Computed values

Formula	Symmetry	Case	Theory	Result
MgCdSc8Zr2	I4/mmm	-	HISS	volume 24 Å³/atom
TaMoRu3Ir3	P-6m2	-	PBEsol	density of states within about 0.2 eV of the Fermi level 0.782 states/eV per atom; shear modulus (Hill average) 195.3 GPa; Young's modulus (Hill average) 492.0 GPa; elastic constant C11 599.7 GPa; elastic constant C12 212.3 GPa; elastic constant C13 197.1 GPa
YNi3Zn2	Cmmm	-	PBEsol	resistivity at 300 K 17 μΩ cm
InAl4As2Sb3	Cm	+2% [010] uniaxial strain	HSE06	lowest optical phonon at the zone centre (negative if imaginary) 47.94 cm⁻¹
Ga2AlP2As	P-3m1	at a pressure of 4.5 GPa	PBEsol	change in volume -4.244 %
CdPb3Sn2S6	Pm	at a pressure of 3 GPa	PBEsol	lattice constant a 5.730 Å; lattice constant b 3.993 Å; lattice constant c 12.07 Å; density 6.999 g/cm³; mean distance to the nearest neighbour 2.777 Å; shortest distance from Sn to its first shell of neighbours 2.737 Å
V2TaIr	P42/mmc	-	PBEsol	volume 15 Å³/atom
La3In2Ga	P-3m1	+1.5% [11-20] uniaxial strain	HSE06	lowest optical phonon at the zone centre (negative if imaginary) 61.82 cm⁻¹